{"formula": "alpha-alumina", "sg": "R-3c", "case": "Pt atom occupying an Al lattice site", "xc": "HSE06", "lower end of the stable charge-state range [e]": -5}
{"formula": "Ga7AlAs8", "sg": "F-43m", "case": "Nb on Ga's site, an ordered alloy, on the 4a site with 4 As neighbours at a mean 2.46 Å", "xc": "r2SCAN with HSE06 band edges", "lower end of the stable charge-state range [e]": 0.00}